Calculated properties

DFT (r2SCAN) run on Si (space group Fd-3m), interstitial Zn at the Lomer edge dislocation, Burgers vector 1/2⟨110⟩, line along ⟨110⟩, glide plane (001), core structure: 5/7 ring, one defect per 15.4 Å of line (remark: the crystal between the cell's cores is strongly sheared) finished: shortest interatomic distance to Zn at the core in charge state 0 = 2.69 Å, q_Löwdin(Zn) at the dislocation core, defect charge q = 0 = 0.91 e, distance of the lowest-energy site from the dislocation core centre, charge state 0 = 1.2 Å, Voronoi excess volume, before segregation, of its most favourable core site at charge 0 = 9.2 %
transition-state theory on ωB97M(2)//PBE0-D3(BJ) run on the gas-phase reaction SiH3(StBu) → SiH2 + tBuSH (remark: not checked against measurements; the saddle lies below the separated products) finished: log10 k_uni (s⁻¹) in the high-pressure limit at 200 °C = -15.7, log10 k_uni (s⁻¹) in the high-pressure limit at 300 °C = -10.6, log10 k_uni (s⁻¹) in the high-pressure limit at 400 °C = -7.0
r2SCAN+rVV10 run on two layers of pseudomorphic Ru on Ir(111) (remark: the added element's arrangement is assumed) finished: d-band center of surface-layer Ru relative to the Fermi level = -1.55 eV
r2SCAN ΔSCF on r2SCAN+rVV10 geometries run on hydroxylated m-HfO2(-111) slab with 2.3 singly coordinated and 2.3 bridge-bonded OH groups per nm² of surface, Hf atom (in C9H21HfO3; bonded to 3 O, and to 2 O of the surface) of the adsorbed product of the step O-H* + Hf(OiPr)4 → O-Hf(OiPr)3* + iPrOH, areal coverage of 0.76 per square nanometer (remark: not checked against measurements; the product may have lower forms; less sure for a transition metal in a compound) finished: core-level Hf 4f7/2 binding-energy shift (relative to Hf bonded to 4 O in gaseous Hf(OiPr)4) = 0.04 eV, initial-state part of the Hf 4f7/2 shift (relative to Hf bonded to 4 O in gaseous Hf(OiPr)4) = 1.10 eV, final-state (screening) part of the Hf 4f7/2 shift (relative to Hf bonded to 4 O in gaseous Hf(OiPr)4) = -1.06 eV
ωB97M-V//ωB97X-D3(BJ) run on gaseous MnMe(CO)4, name: tetracarbonyl(methyl)manganese (remark: not checked against measurements) finished: IP_vert = 8.36 eV, electron affinity at the fixed neutral geometry = 1.47 eV, adiabatic electron affinity (AEA) = 1.79 eV, vertical detachment energy (VDE) of the anion = 2.19 eV
HSE06 on r2SCAN+rVV10 geometries run on yttrium and gallium co-doped monoclinic ZrO2 (P21/c) on 3.12% and 3.12% of cation sites respectively, with 1.56% of O sites vacant for charge compensation, fully relaxed, single Zr30YGaO63 SQS (remark: not checked against measurements) finished: theoretical band-gap energy (counting any defect levels) = 5.2 eV
DFT (r2SCAN) run on an O vacancy near the interface of amorphous HfO2 on amorphous InGa3Zn2O8, 1.7 Å into the amorphous InGa3Zn2O8 from interface 2, at a site bonded to 2 Ga + 1 In + 1 Zn (remark: one site in one model; a metastable level in HSE06; the glass itself may hold the carrier; includes a wider rearrangement of the stack; not converged with the cell's size; the same calculation in HSE06 missed its lab check) finished: Et − Ev (+1/0), a-InGa3Zn2O8 = 1.31 eV
ωB97M-V//ωB97X-D3(BJ) run on gas-phase ion-pair process e⁻ + SiH2(NH2) → SiH2⁺ + NH2⁻ + e⁻ (remark: not checked against measurements) finished: thermodynamic threshold (T = 0 K) = 11.73 eV
optB88-vdW//rev-vdW-DF2 run on surface decomposition of WO2F* to WO2* + F* on the Si termination of tetragonal-phase WSi2(112) (remark: the same calculation in rev-vdW-DF2 missed its lab check) finished: barrier height from the adsorbed reactant to the transition state = 0.40 eV
transition-state theory on ωB97M(2)//PBE0-D3(BJ) run on gas-phase reaction Se(iPr)2 → SeH(iPr) + propene (remark: not checked against measurements) finished: log10 k_uni (s⁻¹) in the high-pressure limit at 200 °C = -14.0, log10 k_uni (s⁻¹) in the high-pressure limit at 300 °C = -9.0, log10 k_uni (s⁻¹) in the high-pressure limit at 400 °C = -5.5
hybrid DFT (HSE06) run on sapphire (Al2O3), O_{i}, total magnetic moment 1 μB for q = -1 and 0 μB for q = -2 (remark: one charge is never the lowest (negative U); such values missed their lab check) finished: emission FWHM at 0 K for electron capture in charge state -1 = 0.88 eV, PL band width W(0 K) for hole capture by the -2 state = 0.74 eV
RPBE//rev-vdW-DF2 run on SiCl(ads) on tetragonal MoSi2(112), Si termination, 1.24 nm² of surface per periodic cell (remark: not checked against measurements; the surface itself rearranges; may be far too high, as forms that rebuild the surface were set aside) finished: adsorbate formation energy, averaged over all adsorbates at 4.8/nm², with respect to SiH4(g), HCl(g) and H2(g) = -0.72 eV, adsorbate formation energy, averaged over all adsorbates at 6.5/nm², with respect to SiH4(g), HCl(g) and H2(g) = -0.61 eV
DFT (r2SCAN) run on the Σ3 (55-1)/(117)[1-10] asymmetric tilt grain boundary in rock-salt ZrN (remark: a lower structure may exist) finished: r_max of interstitial sites (site centre to nearest nucleus) = 2.20 Å
PBE0-D3(BJ)//ωB97X-D3(BJ) run on gas-phase dissociative ionization e⁻ + Zr(MeCp)2Me(OMe) → Zr(MeCp)2Me⁺ + OCH3 + 2 e⁻ (remark: not checked against measurements) finished: thermodynamic threshold (T = 0 K) = 9.68 eV
LAK on r2SCAN geometries run on amorphous indium gallium oxide with an atomic In:Ga ratio of 3:1, O atom (bonded to 3 In; to 4 In without the defect; 2.96 Å from the defect) at interstitial H (charge -1; as H on metal; nearest metals In at 1.8 Å, In at 2.0 Å, Ga at 2.4 Å, In at 2.9 Å and In at 3.5 Å) (remark: such values missed their lab check; a learned potential made the glass; usually not the lowest form at this charge; includes a lasting rearrangement of the glass; the sign means little, as η is near 1) finished: nuclear quadrupole coupling constant C_Q of ¹⁷O = -2.22 MHz
r2SCAN+rVV10 run on SrHfO3 in the perovskite structure with 1 vacant Sr site and 1 vacant O site for every 8 formula units, cell relaxed to zero stress, most favorable configuration found, in space group Pm, pseudocubic coordinate system with a ≤ b ≤ c (remark: this method missed its lab check) finished: frequency of the soft mode polarized along a = 29 cm^-1, wavenumber of the soft transverse optical phonon polarised along b = 232 cm^-1, soft-mode frequency along the c axis = 210 cm^-1, soft-mode dielectric strength normalised to the sum over all polar phonons (E ∥ a) = 0.11, soft-mode fraction of the ionic dielectric constant along b = 0.11, ratio of the soft-mode dielectric strength to the ionic permittivity along c = 0.10
r2SCAN ΔSCF on r2SCAN+rVV10 geometries run on a-Si3N4 with 4.3 NH2/nm² and 4.3 NH/nm², Al atom (bonded to O and 2 C, and to N of the surface) of intact adsorbed AlMe2(OiPr), areal coverage of 0.86 per square nanometer (remark: not checked against measurements; one small patch, and a learned potential made the glass; the surface is metastable, as it has a lower form) finished: shift in aluminum 2p3/2 binding energy from that of aluminum bonded to O and 2 C in dimethylaluminium isopropoxide vapour = -2.59 eV, initial-state part of the Al 2p3/2 shift (relative to Al bonded to O and 2 C in gaseous AlMe2(OiPr)) = -1.36 eV, final-state (screening) part of the Al 2p3/2 shift (relative to Al bonded to O and 2 C in gaseous AlMe2(OiPr)) = -1.23 eV
HSE06-D3(BJ)//r2SCAN+rVV10 run on amorphous SiO2 with 4.1 OH per nm², reaction O-[C3H9Si]* + MoOCl4 → O-MoCl4(O[C3H9Si])* at a full inhibitor layer of (dimethylamino)trimethylsilane (bound by SiMe3(NMe2) + H* → SiC3H9* + C2H7N; 2.8 per nm²), 1.45 nm² cell (remark: not checked against measurements; one patch of a glass that a learned potential made; the slab has a lower form) finished: TS energy relative to separated reactants = 1.55 eV, activation barrier from the adsorbed state = 2.19 eV, reaction energy before product desorption, relative to the separated reactants = 0.08 eV
transition-state theory on rev-vdW-DF2//r2SCAN+rVV10 run on bare Co(0001) surface, reaction [C6H5N]H* + Ru(EtCp)2 → [C6H5N]Ru(EtCp)* + EtCpH (Ru(EtCp)2 = bis(ethylcyclopentadienyl)ruthenium) at a full inhibitor layer of aniline (bound by aniline → C6H6N* + ½ H2; 2.0 per nm²), 10 Pa gas pressure, 1.47 nm² cell (remark: not checked against measurements; with estimated vibrations) finished: common logarithm of the net per-site reaction rate in s⁻¹ at 150 °C, competition from other reactions ignored = -18.5, common logarithm of the net per-site reaction rate in s⁻¹ at 250 °C, competition from other reactions ignored = -15.2, common logarithm of the net per-site reaction rate in s⁻¹ at 350 °C, competition from other reactions ignored = -13.0
DFT (r2SCAN) run on amorphous InGaZnO4 generated with a cooling rate of 270 K/ps, O atom (bonded to 1 In and 2 Ga at 1.83 to 2.17 Å), quenched sample no. 7, free of defects (remark: such values missed their lab check; a learned potential made the glass) finished: nuclear quadrupole coupling constant C_Q of ¹⁷O = 5.05 MHz, quadrupolar asymmetry = 0.59
harmonic transition-state theory on rev-vdW-DF2 run on the reaction CH3CH(CH3)NCHCHNC(CH2)CH3* → CH3CH(CH3)NCHCHNC(CH)CH3* + H* on Al/Ni-terminated NiAl(110) (remark: this method missed its lab check on barriers) finished: log10(kf/s⁻¹) at 200 °C = 8.4, log10(kf/s⁻¹) at 300 °C = 9.3, log10(kf/s⁻¹) at 400 °C = 9.9, base-10 logarithm of the per-site reverse rate constant in s⁻¹ at 300 °C and unit coverages = 8.3, log10 of the reaction probability per incident gas molecule at 300 °C = 0.0
HSE06 on r2SCAN+rVV10 geometries run on TiO2 in the rutile structure, I-4 film, (001) orientation, in-plane lattice interpolated 25% from unstrained toward WO2 (remark: not checked against measurements; its symmetry isn't settled) finished: theoretical band-gap energy = 3.5 eV
ωB97M-V//ωB97X-D3(BJ) run on gas-phase dissociative ionization e⁻ + HfCp2(OH) → HfCp2 + OH⁺ + 2 e⁻ (remark: not checked against measurements; a ground state's spin is unsure) finished: thermodynamic threshold (T = 0 K) = 18.54 eV
LAK on r2SCAN geometries run on amorphous indium zinc oxide with an atomic In:Zn ratio of 1:2, Zn atom (neighbours O at 1.90, 1.91 and 2.06 Å; nearest metal Zn at 2.86 Å; 1.9 Å from the defect) at an O vacancy (charge +1; the missing O was bonded to 1 In and 2 Zn; nearest metals Zn at 1.9 Å, In at 2.0 Å, Zn at 2.9 Å, Zn at 3.3 Å and Zn at 3.4 Å) (remark: a learned potential made the glass; it may ionize in a larger cell; this form is never the stable one in HSE06) finished: s-channel spin population in the atom's projector augmented-wave sphere = 0.022 electrons, p component of the local spin magnetization in the PAW sphere = 0.030 electrons, l = 2 spin population in the atom's PAW augmentation sphere = 0.015 electrons
B3LYP-D4/C-PCM run on first intermediate in the aqueous cleavage of the Si-N bond of Si(NH2)3-N(CH3)2 (a cluster model of SiCN) by F⁻, 3 further explicit waters, etchant at 1 mol/L, associative path; at this point: adduct finished: length of the Si–N bond to the leaving group = 1.889 Å, Si–F distance to the incoming group = 1.804 Å, angle between the newly bound group and the leaving group at the reaction center = 179 deg
ωB97X-D3(BJ) run on gaseous Se(OEt)2⁻, doublet, anion of: diethoxoselenium finished: zero-point vibrational energy (ZPVE) = 3.766 eV
HSE06 (partly with r2SCAN force constants) + T-matrix and Boltzmann transport run on monoclinic ZrO2, oxygen monovacancy (V_O), O site, CN = 4, q = +2, N_def = 1e20 cm^-3, no phonon-carrier scattering (remark: the same calculation in r2SCAN missed its lab check on dopants that give free carriers; the defect's scattering is probably a little low; the host's anharmonic force constants fit less well than usual; a lower structure may have been missed; this charge state may not be the stable one) finished: ⟨τph-def⁻¹⟩ at 1.5 THz = 2.1 ns⁻¹, ⟨τph-def⁻¹⟩ at 2 THz = 6.7 ns⁻¹, ⟨τph-def⁻¹⟩ at 3 THz = 68 ns⁻¹, ⟨τph-def⁻¹⟩ at 4 THz = 130 ns⁻¹, ⟨τph-def⁻¹⟩ at 6 THz = 140 ns⁻¹, ⟨τph-def⁻¹⟩ at 8 THz = 150 ns⁻¹
LC-ωPBE-D3(BJ)/SMD//B3LYP-D4 run on aqueous cleavage of the Si-O bond of Si(CH(CH3)2)(OH)2-OSiH3 (a cluster model of a low-k film or a silane's monolayer) by HF with H3O⁺, associative alternative to the most favorable pathway found, 1 M etchant as a preformed complex, 3 added explicit waters (remark: this method missed its lab check) finished: ΔG‡(25 °C, largest rise from reactants or any earlier minimum) = 73.9 kJ mol⁻¹
r2SCAN+rVV10 run on GaN(0001), with NH2 on three in four of the top Ga atoms and NH3 on the rest, band of the antisymmetric N-H stretch of weakly hydrogen-bonded NH2 bonded to Ga (the lower in wavenumber of 2 such; 3 modes per cell), 1.0 nm² cell (remark: the slab has an unscreened polarization field; rough for a hydrogen-bonded group) finished: Morse-estimated fundamental ν01 = 3336 cm^-1
hybrid DFT (HSE06) run on wurtzite-structure AlN with an overall cation-site La fraction of 16.7% and the dopants placed only in every other basal plane, no external stress, supercell composition Al40La8N48, one polar domain (remark: the same calculation in r2SCAN+rVV10 missed its lab check) finished: d33 piezoelectric coefficient = 5.2 pm/V, d31 piezoelectric coefficient = -2.5 pm/V, d15 piezoelectric coefficient = -8.1 pm/V, effective piezoelectric coefficient d33,f of a clamped film along c = 3.57 pm/V
DFT (r2SCAN) run on amorphous indium zinc oxide with an atomic In:Zn ratio of 1:5, Zn atom (bonded to 4 O; 3.86 Å from the defect) at interstitial H (charge -1; as H on metal; nearest metals Zn at 1.7 Å, Zn at 1.9 Å, Zn at 2.3 Å, Zn at 2.6 Å and Zn at 3.1 Å) (remark: not checked against measurements; a learned potential made the glass; usually not the lowest form at this charge; without the cell's charged background, about 0.2 eV higher per unit of positive charge; with the core hole its sign may differ) finished: initial-state contribution to the Zn 1s binding energy shift from the average over Zn atoms in the defect-free film = -0.10 eV, initial-state Zn 1s core-level shift (CLS) from the same atom's binding energy in the pristine structure = 0.03 eV
DFT (r2SCAN) run on substitutional Si at the Al site of the Σ5 (310)[001] symmetric tilt grain boundary in CsCl-type RhAl, one impurity atom per 0.84 nm² (remark: not checked against measurements) finished: Rice-Wang change in work of separation per solute atom, solute at its most stable site on either fracture surface (negative if embrittling) = -0.44 eV, segregation-induced change in ideal work of fracture per unit area, solute at its most stable site on either fracture surface = -0.08 J m-2, surface segregation energy from a substitutional site in bulk RhAl, solute at its most stable site on either fracture surface (negative if bound) = -1.00 eV